DFT results

We ran r2SCAN+rVV10 on Mg10Zn2Sc (P1, #1) (near configuration) and found that its N(E) within ~0.4 eV of E_F is 0.379 states/eV per atom and its binding energy E_b of the defect pair (negative for attraction) is 0.144 eV.

We ran AM05 on hcp Al (P63/mmc, #194) and found that its N(E) within ~0.4 eV of E_F is 0.440 states/eV per atom.

When a neutral C interstitial in SrMgCu2 (P63/mmc, #194) (calculated in a cell of 32 atoms) is calculated with rev-vdW-DF2, the N(E) within ~0.4 eV of E_F is 0.471 states/eV per atom.

We ran r2SCAN+rVV10 on In on the Ir site (site 2 of 2) in Zr2CrIr2CuAl2 (P-4m2, #115) (1 in every 8 substituted) and found that its N(E) within ~0.4 eV of E_F is 0.374 states/eV per atom, its spin polarization near E_F is 31.32 %, its net magnetic moment of the simulation cell (spin only) is 9.842 Bohr magnetons and its largest on-site spin moment is 3.538 Bohr magnetons.

We ran AM05 on a neutral Sr vacancy in tetragonal perovskite SrNbO3 (I4/mcm, #140) (calculated in a cell of 40 atoms) and found that its N(E) within ~0.4 eV of E_F is 0.236 states/eV per atom.

When ZrWTi3C5 (R3m) is calculated with PBEsol, the N(E) within ~0.4 eV of E_F is 0.272 states/eV per atom.

We ran PBEsol on ZrRhP (Pnma, #62) and found that its N(E) within ~0.4 eV of E_F is 0.278 states/eV per atom.

When Au substituting for Ti in anti-CdI2-type Ti2O (P-3m1) (25% Au) is calculated with r2SCAN, the N(E) within ~0.4 eV of E_F is 0.591 states/eV per atom.

We ran PBEsol on a neutral Al self-interstitial in Ga3AlN2As2 (Cm, #8) (calculated in a cell of 32 atoms) and found that its N(E) within ~0.4 eV of E_F is 0.150 states/eV per atom.

When Ga on the Ir site in A15 Cr3Ir (1 in every 8 substituted) is calculated with PBEsol, the N(E) within ~0.4 eV of E_F is 1.248 states/eV per atom.

When a neutral Al interstitial in RuAl5 (I4/mcm) (24-atom cell) is calculated with r2SCAN, the N(E) within ~0.4 eV of E_F is 0.373 states/eV per atom.

We ran optPBE-vdW on SrPt6Ga4 (P-6m2, #187) and found that its N(E) within ~0.4 eV of E_F is 0.364 states/eV per atom.